PBE gives Fe4CrTiSi2 (space group I41/amd) a magnetic moment of 0.00 μB per atom.

r2SCAN+U predicts that Nb6MnK2Cl18 (space group R-3) (remark: the magnetic order is undecided) has a magnetic moment of 0.19 μB per atom.